Calculated properties

tetragonal CsK$_3$Cl$_2$I$_2$ (I4/mmm, tetragonal) was studied in GGA-PBEsol, where its Debye temperature Θ$_D$ from the average sound velocity equals 144.9 K.
Within SevenNet-0 (machine-learned potential), monoclinic In$_6$P$_3$Sb$_2$As (Cm, monoclinic) is found to have a Debye temperature Θ$_D$ from the average sound velocity of 181.9 K.
Mg4AsBr3Cl2 (P-62m) was studied in GGA-PBEsol, where its Debye temperature Θ$_D$ from the average sound velocity equals 212.3 K.
rhombohedral ScInO$_3$ (R$\bar{3}$, rhombohedral) was studied in DFT-LDA, where its Debye temperature Θ$_D$ from the average sound velocity equals 528.2 K.